{"compound": "C on O's site with added H near the interface of amorphous Al2O3 on β-Ga2O3(-201)", "system": "3.4 Å into the β-Ga2O3 from interface 1", "method": "r2SCAN", "remark": "one site in one model; shallow levels aren't counted; the passivant doesn't stay bonded at the defect; includes a wider rearrangement of the stack; a more oxidized form may be more stable", "stable charge with the Fermi level at the VBM of β-Ga2O3 [e]": 5, "stable charge with the Fermi level at the CBM of β-Ga2O3 [e]": -1}